When SnGeO3 (No. 12) (+0.75% biaxial strain parallel to (001)) is calculated with rev-vdW-DF2, the hole conductivity effective mass (directional harmonic mean) is 0.511 m0, the strain energy is 0.623 meV atom⁻¹ and the mean in-plane normal stress in the tension-positive convention is 1.217 GPa. We ran PBE+D3(BJ) on chalcopyrite CuAlS2 (I-42d) (+4.5% uniaxial strain along [100], other dimensions held) and found that its hole conductivity effective mass (directional harmonic mean) is 0.740 m0. Experimentally, unstrained CuAlS2 (I-42d) has a hole mass of 1.1 m_e (single crystal, heavy holes, topmost valence band V1, from exciton translation mass 1.0-1.3, exciton reflectivity analysis). We ran PBE+D3(BJ) on Al2SeS (No. 187) (at the lattice parameters of Ga2SeS) and found that its hole conductivity effective mass (directional harmonic mean) is 0.450 m0. When In2SeS (Pmn21) is calculated with DFT (LDA), the hole conductivity effective mass (directional harmonic mean) is 0.261 m0. We ran SCAN on HfGe2SiO8 (P2) (remark: doubtful) and found that its hole conductivity effective mass (directional harmonic mean) is 1.615 m0. When Ga3ScO6 (No. 155) is calculated with DFT-PBE (remark: doubtful), the hole conductivity effective mass (directional harmonic mean) is 1.933 m0. We ran DFT-r2SCAN on SnSi3O8 (No. 156) and found that its hole conductivity effective mass (directional harmonic mean) is 2.165 m0. We ran DFT-PBEsol on Te2Ta2O9 (No. 43) (remark: doubtful) and found that its hole conductivity effective mass (directional harmonic mean) is 1.418 m0. We ran r²SCAN+D3(BJ) on BiGaSe2Te (No. 160) and found that its hole conductivity effective mass (directional harmonic mean) is 0.424 m0. We ran DFT-PBEsol on silver sulfide bromide (No. 155) (remark: doubtful: the gap is so narrow that the bands may be inverted) and found that its hole conductivity effective mass (directional harmonic mean) is 1.129 m0. When GeSi3 (No. 8) (uniaxial strain ∥ [001]: +2%, transverse dimensions constant) is calculated with GFN1-xTB (tight binding), the hole conductivity effective mass (directional harmonic mean) is 0.404 m0, the strain energy is 3.190 meV atom⁻¹ and the uniaxial tensile stress (negative in compression) is 2.075 GPa. When open-framework silicon (Si24) (+3% biaxial strain parallel to (100)) is calculated with r²SCAN+rVV10, the hole conductivity effective mass (directional harmonic mean) is 0.294 m0, the strain energy is 24.45 meV atom⁻¹ and the mean in-plane normal stress in the tension-positive convention is 5.739 GPa. Measurements on unstrained Si (phase not stated) find a hole mass of 0.16 m_e (lowest hole mass).